Computed values

Task: estimate the DFT-r2SCAN result for AlAu2Ag (Cm, #8) (on the lattice of MgAu2Al).
Answer: DOS within ~0.2 eV of E_F 0.290 states/eV per atom, average Fermi velocity 10.32 10⁵ m/s, orientationally averaged unscreened plasma frequency 7.559 eV and ρ_0λ averaged over transport directions 9.890 10⁻¹⁶ Ω m²

Task: estimate the DFT-r2SCAN result for VNb8 (I4/mmm, #139).
Answer: DOS within ~0.2 eV of E_F 1.448 states/eV per atom

Task: estimate the DFT-r2SCAN result for InAgAu2Co (P3m1, #156).
Answer: DOS within ~0.2 eV of E_F 0.370 states/eV per atom, spin polarization near the Fermi level -23.01 % and largest local spin magnetic moment μ_spin 1.978 μB

Q: What does DFT-HSE06 give for cubic Laves phase Co2Ti (+2% biaxial strain in the (110) plane)?
A: The DOS within ~0.2 eV of E_F is 0.857 states/eV per atom, the E(ε) − E(0) is 5.877 meV/atom and the mean biaxial stress (tension positive) is 5.635 GPa.

Q: What does rVV10 give for SnGaSe3 (P-31m, #162) (-0.75% biaxial strain in the (0001) plane)?
A: The DOS within ~0.2 eV of E_F is 0.102 states/eV per atom, the E(ε) − E(0) is 1.097 meV/atom and the mean biaxial stress (tension positive) is -0.891 GPa.

Task: estimate the OFR2 result for Ga2AgTa (P4/mmm, #123).
Answer: DOS within ~0.2 eV of E_F 0.271 states/eV per atom

Q: What does DFT-HSE06 give for TiWTa2C4 (Cmmm, #65)?
A: The DOS within ~0.2 eV of E_F is 0.249 states/eV per atom.

Task: estimate the SG4 result for BaPdInZn2 (I4mm) (on the lattice of BaPdInSn2).
Answer: DOS within ~0.2 eV of E_F 0.706 states/eV per atom

Q: What does SG4 give for La2AgGa3 (Cm)?
A: The DOS within ~0.2 eV of E_F is 0.505 states/eV per atom.

Q: What does optB86b-vdW give for Cu3AsS4 (P-43m, #215) (+3% biaxial strain in the (111) plane, other dimensions held)?
A: The DOS within ~0.2 eV of E_F is 0.418 states/eV per atom.

Q: What does DFT-PBEsol give for Cu2Nb (Immm, #71) (on the lattice of NbPd2)?
A: The DOS within ~0.2 eV of E_F is 0.743 states/eV per atom, the average Fermi velocity is 3.492 10⁵ m/s, the orientationally averaged unscreened plasma frequency is 4.757 eV and the ρ_0λ averaged over transport directions is 10.92 10⁻¹⁶ Ω m².

Task: estimate the TM result for TiPd2Cd (P4/mmm).
Answer: DOS within ~0.2 eV of E_F 0.803 states/eV per atom and average Fermi velocity 3.326 10⁵ m/s

Q: What does TM give for Ga2FeTe4 (P-42m, #111) (-3.6% uniaxial strain along [001]) (remark: not the ground state)?
A: The DOS within ~0.2 eV of E_F is 0.121 states/eV per atom, the spin polarization near the Fermi level is 2.74 % and the largest local spin magnetic moment μ_spin is 3.189 μB.

Task: estimate the PBEsol+SOC result for Heusler InAu2Ce (remark: doubtful: the average over energy may be far from the value at the Fermi level itself, and can even change the other way).
Answer: DOS within ~0.2 eV of E_F 1.589 states/eV per atom

Task: estimate the DFT-HSE06 result for Cu2Ni2Ge (P-3m1, #164).
Answer: DOS within ~0.2 eV of E_F 0.412 states/eV per atom

Task: estimate the r²SCAN+D3(BJ) result for AuPd3 (I4/mmm, #139) (-1.5% biaxial strain in the (100) plane).
Answer: DOS within ~0.2 eV of E_F 1.436 states/eV per atom, average Fermi velocity 2.537 10⁵ m/s, E(ε) − E(0) 2.103 meV/atom and mean biaxial stress (tension positive) -1.598 GPa

Q: What does DFT-HSE06 give for Zn2Ni2NbTi (P-3m1, #164) (at 5 GPa)?
A: The DOS within ~0.2 eV of E_F is 0.348 states/eV per atom.

Task: estimate the DFT-HSE06 result for AgY2Mg (Fm-3m, #225).
Answer: DOS within ~0.2 eV of E_F 0.747 states/eV per atom, average Fermi velocity 4.395 10⁵ m/s, isotropic shear modulus μ (Hill approximation) 25.53 GPa, VRH Young's modulus 65.84 GPa, elastic modulus C11 73.12 GPa and elastic modulus C12 41.67 GPa

Task: estimate the DFT-HSE06 result for Ti4TaW3Al2 (P4mm).
Answer: DOS within ~0.2 eV of E_F 0.538 states/eV per atom

Q: What does DFT-HSE06 give for AlMn2Mo (Fm-3m, #225) (-4.5% biaxial strain in the (001) plane) (remark: doubtful)?
A: The DOS within ~0.2 eV of E_F is 0.323 states/eV per atom, the spin polarization near the Fermi level is -19.24 % and the largest local spin magnetic moment μ_spin is 3.776 μB.

Task: estimate the DFT-r2SCAN result for GaCo7 (Fm-3m, #225).
Answer: DOS within ~0.2 eV of E_F 0.752 states/eV per atom, spin polarization near the Fermi level -66.94 % and largest local spin magnetic moment μ_spin 1.917 μB

Task: estimate the optB88-vdW result for CuAuSi (F-43m, #216).
Answer: DOS within ~0.2 eV of E_F 0.363 states/eV per atom and average Fermi velocity 11.11 10⁵ m/s

Task: estimate the DFT (LDA) result for 1T-NbSe2 (P-3m1, #164) (at 2 GPa).
Answer: DOS within ~0.2 eV of E_F 0.530 states/eV per atom and average Fermi velocity 5.327 10⁵ m/s

Q: What does DFT-HSE06 give for NbTiBa2O6 (Fm-3m, #225) (at 2 GPa)?
A: The DOS within ~0.2 eV of E_F is 0.188 states/eV per atom.